r²SCAN gives a (011̄2)-oriented 3R-CuAlO₂ surface a surface energy of 1.09 J/m2.
GGA-PBEsol predicts that NaPbPt₆O₈ (Pm3̄) has a bulk modulus of 205 GPa.
r²SCAN predicts that Tl₄PbBi₃ (Pmm2) has a density of 10.79 g/cm³, an energy above competing phases of 36 meV/atom, a cohesive energy of 2.24 eV/atom and a states at Fermi level of 0.45 per eV per atom.
r²SCAN gives Ba₃InAsP₂ (Cmce) (gap: G0W0, wavelength: 589, thickness: 50) a calculated Kane energy of the transition across the least direct gap of 0.00 eV.